At the r2SCAN+rVV10 level, rock-salt PrAs shows a bulk modulus B of 75 GPa.
At the r2SCAN meta-GGA level, a (110)-oriented surface of TlAuGeTe3 [P4/mcc, tetragonal] shows a surface formation energy of 0.15 J/m2.